Computed values

Task: estimate the DFT-r2SCAN result for Cu$_3$Zn$_2$Al (space group Cmmm).
Answer: reflectivity (450 nm) 59 %, reflectivity (550 nm) 51 %, reflectivity (633 nm) 43 % and reflectivity (650 nm) 41 %

Q: What does DFT-r2SCAN give for Hf$_4$WIn$_3$ (space group P4/mmm)?
A: The reflectivity (450 nm) is 51 %, the reflectivity (550 nm) is 54 %, the reflectivity (633 nm) is 58 % and the reflectivity (650 nm) is 58 %.

Task: estimate the DFT-r2SCAN result for NdNiAl$_4$ (space group Cmcm).
Answer: reflectivity (450 nm) 55 %, reflectivity (550 nm) 55 %, reflectivity (633 nm) 55 % and reflectivity (650 nm) 55 %

Task: estimate the DFT-r2SCAN result for Sr$_2$AgAu (space group Amm2).
Answer: reflectivity (450 nm) 52 %, reflectivity (550 nm) 50 %, reflectivity (633 nm) 57 % and reflectivity (650 nm) 56 %

Task: estimate the DFT-r2SCAN result for Ca$_3$Ni$_2$Si$_7$ (space group Cmmm).
Answer: reflectivity (450 nm) 53 %, reflectivity (550 nm) 49 %, reflectivity (633 nm) 56 % and reflectivity (650 nm) 57 %

Q: What does DFT-r2SCAN give for Ca2ZnGa6 (space group C2/m)?
A: The reflectivity (450 nm) is 66 %, the reflectivity (550 nm) is 67 %, the reflectivity (633 nm) is 67 % and the reflectivity (650 nm) is 67 %.

Q: What does DFT-r2SCAN give for Zr3Cu2Zn3 (space group P-62m)?
A: The reflectivity (450 nm) is 55 %, the reflectivity (550 nm) is 57 %, the reflectivity (633 nm) is 57 % and the reflectivity (650 nm) is 59 %.

Task: estimate the DFT-r2SCAN result for ScCu$_2$Zn (space group Fm$\bar{3}$m).
Answer: reflectivity (450 nm) 32 %, reflectivity (550 nm) 54 %, reflectivity (633 nm) 71 % and reflectivity (650 nm) 71 %

Task: estimate the DFT-r2SCAN result for La$_3$Ni$_2$Si$_4$ (space group C2/m).
Answer: reflectivity (450 nm) 44 %, reflectivity (550 nm) 42 %, reflectivity (633 nm) 41 % and reflectivity (650 nm) 41 %

Task: estimate the DFT-r2SCAN result for Pd$_4$Au$_4$In (space group I4/mmm).
Answer: reflectivity (450 nm) 48 %, reflectivity (550 nm) 54 %, reflectivity (633 nm) 60 % and reflectivity (650 nm) 61 %

Task: estimate the DFT-r2SCAN result for MgCu$_4$Si$_2$ (space group R$\bar{3}$m).
Answer: reflectivity (450 nm) 53 %, reflectivity (550 nm) 51 %, reflectivity (633 nm) 49 % and reflectivity (650 nm) 50 %

Q: What does DFT-r2SCAN give for NbMoMn$_4$ (space group F$\bar{4}$3m)?
A: The reflectivity (450 nm) is 56 %, the reflectivity (550 nm) is 57 %, the reflectivity (633 nm) is 58 % and the reflectivity (650 nm) is 59 %.

Q: What does DFT-r2SCAN give for TmNiSn (space group Pnma)?
A: The reflectivity (450 nm) is 43 %, the reflectivity (550 nm) is 44 %, the reflectivity (633 nm) is 50 % and the reflectivity (650 nm) is 51 %.

Task: estimate the DFT-r2SCAN result for BaIr$_2$Ge$_2$ (space group I4/mmm).
Answer: reflectivity (450 nm) 43 %, reflectivity (550 nm) 41 %, reflectivity (633 nm) 50 % and reflectivity (650 nm) 52 %

Task: estimate the DFT-r2SCAN result for Ca$_2$Pt$_4$Ge$_3$Sb (space group P$\bar{4}$m2).
Answer: reflectivity (450 nm) 46 %, reflectivity (550 nm) 52 %, reflectivity (633 nm) 64 % and reflectivity (650 nm) 66 %

Q: What does r2SCAN+rVV10 give for La$_6$MgTe$_8$ (space group Fm$\bar{3}$m)?
A: The reflectivity (450 nm) is 24 %, the reflectivity (550 nm) is 16 %, the reflectivity (633 nm) is 16 % and the reflectivity (650 nm) is 16 %.

Task: estimate the DFT-r2SCAN result for Fe$_5$Ge (space group Cmmm).
Answer: reflectivity (450 nm) 50 %, reflectivity (550 nm) 52 %, reflectivity (633 nm) 56 % and reflectivity (650 nm) 57 %

Q: What does DFT-r2SCAN give for Hf$_6$PdSe$_2$ (space group P$\bar{6}$2m)?
A: The reflectivity (450 nm) is 50 %, the reflectivity (550 nm) is 57 %, the reflectivity (633 nm) is 58 % and the reflectivity (650 nm) is 59 %.

Task: estimate the DFT-r2SCAN result for Zr$_8$Ga$_4$CN$_3$ (space group P$\bar{3}$m1).
Answer: reflectivity (450 nm) 54 %, reflectivity (550 nm) 54 %, reflectivity (633 nm) 52 % and reflectivity (650 nm) 52 %

Task: estimate the DFT-r2SCAN result for Sc6InAl5 (space group Immm).
Answer: reflectivity (450 nm) 54 %, reflectivity (550 nm) 59 %, reflectivity (633 nm) 61 % and reflectivity (650 nm) 61 %

Task: estimate the DFT-r2SCAN result for Au$_3$GeSb (space group C2/m).
Answer: reflectivity (450 nm) 62 %, reflectivity (550 nm) 65 %, reflectivity (633 nm) 66 % and reflectivity (650 nm) 66 %

Task: estimate the DFT-r2SCAN result for Y$_6$P$_3$SeS$_2$ (space group C2/m).
Answer: reflectivity (450 nm) 23 %, reflectivity (550 nm) 14 %, reflectivity (633 nm) 4 % and reflectivity (650 nm) 6 %

Q: What does DFT-r2SCAN give for CaScIn$_4$O$_8$ (space group R3m)?
A: The reflectivity (450 nm) is 9 %, the reflectivity (550 nm) is 8 %, the reflectivity (633 nm) is 4 % and the reflectivity (650 nm) is 4 %.

Q: What does DFT-r2SCAN give for CaHfAu$_4$ (space group P4/mmm)?
A: The reflectivity (450 nm) is 46 %, the reflectivity (550 nm) is 38 %, the reflectivity (633 nm) is 49 % and the reflectivity (650 nm) is 52 %.